Simulation summary

Crystal, System, Functional, Remark, Result
"o-Hf0.5Zr0.5O2 (Pca2₁, polar) with 3.12% of O sites vacant and uncompensated", "(111) film at +2% biaxial strain, one quasi-random Hf16Zr16O62 cell, single domain, axis 1 the long one and 3 along the polarization as counted from fluorite", r2SCAN+rVV10, not checked against measurements, stiffness coefficient C11 323 GPa; stiffness coefficient C22 369 GPa; stiffness coefficient C33 348 GPa; stiffness coefficient C23 109 GPa; stiffness coefficient C13 86 GPa; stiffness coefficient C12 117 GPa
wurtzite Al0.67Sc0.33N(0001) capacitor with short-circuited Pt(111) electrodes, "8 cation planes thick, ordered alloy with zigzag chains of the rarer cation, fcc Pt strained to fit the film, abrupt single-domain model, with Mg in place of all the outermost cations at its top interface, polarized away from the top interface, planes counted from the interface that the polarization points away from", r2SCAN+rVV10, not checked against measurements, cation ⟨q_Bader⟩ in cation layer 1 1.67 e; cation ⟨q_Bader⟩ in cation layer 2 2.24 e; cation ⟨q_Bader⟩ in cation layer 3 2.24 e; cation ⟨q_Bader⟩ in cation layer 4 2.24 e; cation ⟨q_Bader⟩ in cation layer 5 2.24 e; cation ⟨q_Bader⟩ in cation layer 6 2.24 e